r2SCAN+rVV10 gives MgAlSbTe [P3m1] a bulk modulus of 47 GPa.
r2SCAN predicts that Ni₃SbAs [Amm2] has a bulk modulus of 140 GPa.